When the gas-phase ligand-exchange reaction TiF4 + TiCl4 → TiClF3 + TiCl3F is calculated with ωB97M-V//ωB97X-D3(BJ) (remark: not checked against measurements; DFT didn't confirm the whole path), the singlet TS enthalpy at 298 K with respect to the isolated reactants (step 1 of 2) is -10.5 kJ mol⁻¹.
When a pair made of a N dopant on an O site and a N dopant on an O site in ZrSiO4 (space group I4_1/amd, tetragonal) (charge -1, spin 1/2, about C1 symmetry, nucleus: Zr with 7 O at 2.12 to 2.35 Å and 1 N at 2.19 Å, 4.77 Å from the atom with the most spin) is calculated with hybrid DFT (HSE06) (remark: this charge is never the stable one; the isotropic part is numerically unsure by about 3 MHz; the isotropic part lacks core polarization), the ⁹¹Zr principal hyperfine coupling constant of smallest magnitude is -8.69 MHz, the ⁹¹Zr hyperfine interaction tensor eigenvalue of second-largest magnitude is -8.89 MHz and the ⁹¹Zr principal hyperfine coupling constant of largest magnitude is -14.9 MHz.
We ran hybrid DFT (HSE06) on Ga on Hf's site next to Ta on Hf's site in HfZrO4 (space group Pc) (polar orthorhombic phase, Hf and Zr in alternate (001) planes, charge -1, spin 1/2, about C1 symmetry, nucleus: O with 1 Ta at 2.04 Å, 1 Zr at 2.13 Å and 1 Hf at 2.15 Å, 2.04 Å from the atom with the most spin) and found that its ¹⁷O A_iso is 4.12 MHz, its electron–nuclear dipolar coupling constant T for ¹⁷O (A∥ = A_iso + 2T) is -3.73 MHz, its ¹⁷O nuclear quadrupole coupling e²Qq/h is 2.57 MHz, its EFG asymmetry parameter η is 0.12, its Voronoi atomic spin population ρ is 0.043 electrons and its N_s↑ − N_s↓ in the atom's PAW sphere is -0.001 electrons.
When the aqueous cleavage of the Ge-Ge bond of GeH2-Ge on an edge of a ten-atom cage cut from germanium and capped with H, as on a (100) face (a cluster model of germanium) by OH⁻ (3 further explicit waters, etchant at 1 mol/L, direct path with no adduct) is calculated with r²SCAN-D4/SMD//B3LYP-D4 (remark: this method missed its lab check), the Gibbs free energy of the reactant complex relative to the separated reactants at 25 °C is 23.0 kJ mol⁻¹, the G(TS1) − G(separated reactants) for Ge–O formation, Ge–Ge cleavage and H transfer at 25 °C is 78.0 kJ mol⁻¹, the Gibbs free energy of the intermediate (bond cleaved, new group on the central atom) relative to the separated reactants at 25 °C is 70.1 kJ mol⁻¹, the relative Gibbs energy of TS2 (hydrogen transfer, 25 °C, separated reactants as zero) is 96.5 kJ mol⁻¹ and the Gibbs free energy of the product complex relative to the separated reactants at 25 °C is 53.3 kJ mol⁻¹.
When a 3-atom Pd cluster on bare wurtzite ZnO(10-10) (lowest form found, unreacted with the surface) is calculated with r²SCAN+rVV10 (remark: this method missed its lab check; this method wrongly makes the bulk metal magnetic), the per-atom energy with the bulk metal as zero is 1.55 eV.
When the gas-phase dissociative ionization e⁻ + LaEt2(NH2) → LaEt(NH2) + C2H5⁺ + 2 e⁻ is calculated with r²SCAN-D4//ωB97X-D3(BJ) (remark: not checked against measurements), the thermochemical threshold E_th(0 K) is 10.65 eV.
When heavily oxygen-doped BP (F-43m, 2.7×10²¹ dopant atoms/cm³ on 6.25% of the phosphorus sites) (periodic array of neutral dopants, at the undoped r2SCAN lattice, site symmetry 3m, no spin-orbit coupling) is calculated with HSE06 on r²SCAN geometries (remark: not checked against measurements), the minority-spin energy shift of the lowest split CBM component (doped minus undoped) is -0.135 eV, the weight of the conduction band minimum (CBM) state in its lowest split level, minority spin is 58 %, the energy shift on doping of the second-lowest component of the split conduction band minimum in the minority-spin channel is 0.591 eV and the spectral weight of the second-lowest CBM-derived level (minority spin) is 35 %.
When a single Mg adatom on Ru(0001), with a full layer of H in fcc hollows is calculated with r²SCAN+rVV10 (remark: this method missed its lab check on barriers; a lower route may have been missed), the adatom migration barrier for hopping in the most favourable direction is 0.468 eV.
We ran ωB97M-V/C-PCM//B3LYP-D4 on the cleavage of the Ge–Ge bond in Ge(OH)2F-GeH3 (Ge cluster model) by HF in aqueous solution (3 further explicit waters, etchant at 1 mol/L, an alternative to the lowest path found, associative path) (remark: this method missed its lab check; the vibrations don't confirm a saddle; ωB97M-V's barriers for Ge and SiGe are far above those from measured etch rates) and found that its Δ‡G at 25 °C (greatest increase from the reactants or any preceding local minimum) is 182.5 kJ mol⁻¹.
We ran RPBE on r²SCAN+rVV10 geometries on a shorted capacitor of wurtzite AlN (0001) between W(110) electrodes (8 cation planes thick, bcc W strained to fit the film, abrupt single-domain model, polarized from bottom to top, with one N vacancy in the layer of cation plane 2 from the bottom, one per 42 Å², neutral cell) (remark: not checked against measurements) and found that its formation energy of a vacancy with respect to N2 at 0 K, without correction is 4.05 eV.
We ran harmonic transition-state theory on rev-vdW-DF2 on the surface reaction NiCl2(ads) → NiCl(ads) + Cl(ads) on Ni/Si-terminated NiSi(111) initially covered with 5.2 I adatoms per nm² (1.16 nm² cell) (remark: this method missed its lab check on clean surfaces' barriers; the layer rearranges into a higher form than its reference, and a lower one may exist; it may split as it lands; the barrier may be too high, as the path starts above the reactants' lowest state; the saddle has no imaginary mode on a rigid slab; the saddle is mainly another motion than the bond's breaking) and found that its log10 k_fwd (s⁻¹) at 200 °C is 7.9, its log10 k_fwd (s⁻¹) at 300 °C is 8.7 and its log10 k_fwd (s⁻¹) at 400 °C is 9.3.
We ran HSE06 ΔSCF on r²SCAN geometries on a pair made of a Sc dopant on a Mg site and H at an interstitial site in rock-salt MgO (charge 0, atom: Mg with 1 H at 1.82 Å and 6 O at 2.08 to 2.28 Å, 1.8 Å from the defect) (remark: such values missed their lab check, which had only other elements; the frozen core may make Mg's shifts 10 to 20% too large) and found that its ΔBE(Mg 2p) vs. defect-free bulk is 0.21 eV.
When Mn diffusion along the coincidence interface of Cu(111) with C-terminated 3C-SiC(-1-1-1) (matched at 13:9 surface cells, rotated by 13.9°, SiC strained by -1.4% and -1.4%) is calculated with RPBE (remark: the same calculation in r2SCAN missed its lab check; an idealized interface), the ΔE_seg (reference: most stable solute site in bulk Cu, negative = segregation favored) is -0.61 eV.
We ran PBEsol on r²SCAN+rVV10 geometries on a shorted Hf0.5Zr0.5O2 FeCAP (Pca21 phase, (001) orientation) with RuAl(110) on both sides (8 cation planes thick, ordered alloy, CsCl-type RuAl strained to fit the film, abrupt single-domain model, polarization counted from cubic fluorite, with 1 O added for each outermost cation at its top interface, polarized toward the top interface) (remark: not checked against measurements; includes any change in the interface's reconstruction) and found that its energy relative to the stoichiometric interface (O2 reference at 0 K, uncorrected) is -3.58 eV per O added.
When Bi_i in amorphous Ta50Si20N30 (relaxed from the largest voids, mean over sites) is calculated with RPBE on r²SCAN geometries (remark: the same calculation in r2SCAN missed its lab check; a learned potential made the glass; single hops understate the barrier to diffusion), the energy barrier of the most facile single hop is 2.39 eV.
We ran DFT (r2SCAN) on a neutral Si vacancy defect in NiSi2 (space group Fm-3m, cubic) (rich limits set by the pure elements or spontaneous vacancies, ignoring other compounds) (remark: not checked against measurements) and found that its formation energy under Ni-rich conditions is 0.00 eV and its formation energy under Si-rich conditions is 0.17 eV.